Computed values

Calculations on CsSb (P21/c) with revTPSS yield a calculated band gap of 0.70 eV. Measurements on CsSb (P212121) find a band gap of 0.8 eV. With PBEsol, we obtain for ZnIn2SnP4 (Amm2) a calculated band gap of 0.00 eV. Calculations on MoAgCl6 (R-3) (uniaxial strain ε = +1% along [1-100]) with HSE06 (remark: doubtful) yield a calculated band gap of 0.76 eV. With LDA, we obtain for Ti2Ag (Cmmm) a calculated band gap of 0.00 eV. Calculations on Mg8TiSi3Se16 (Pm) with evGW0@r2SCAN yield a calculated band gap of 3.60 eV. With HSE06, we obtain for ordered ZnSe0.125Te0.875 (Pmm2) a calculated band gap of 1.93 eV. With SG4, we obtain for ordered Cs0.5Rb0.5Cu2Cl2I (Pm) a calculated band gap of 2.12 eV. Calculations on Ni2CoCuIn2 (P3m1) (+3% equibiaxial strain in (0001), other strain components zero) with PBEsol+DMFT yield a calculated band gap of 0.00 eV. Calculations on InGa2Al3As6 (P3m1) (+0.8% uniaxial strain along [11-20]) with HSE06 yield a calculated band gap of 1.33 eV. With DD-RSH-CAM, we obtain for trimethylamine borane (R3m) (P = 3 GPa) a calculated band gap of 10.35 eV. Calculations on Rb2KNb3O9 (P3m1) (at 12 GPa) with vdW-DF-cx yield a calculated band gap of 1.98 eV. Calculations on Sb2InSn (P4/mmm) (-3% biaxial strain in the (001) plane) with HSE06 yield a calculated band gap of 0.00 eV. Calculations on HgSnSe (P4/nmm) with LDA yield a calculated band gap of 0.00 eV. Calculations on ordered HfTaSe3.5Te0.5 (Pm) with rev-vdW-DF2 yield a calculated band gap of 0.00 eV. With rVV10, we obtain for Cr5Ru3 (Cmmm) (on the lattice of Cr5Fe3) a calculated band gap of 0.00 eV. As measured, unstrained Cr5Ru3 (phase not stated) has a band gap of 0 eV (a metal, no gap). Calculations on Cs4CrSe4 (I-42m) with HSE06 yield a calculated band gap of 2.03 eV.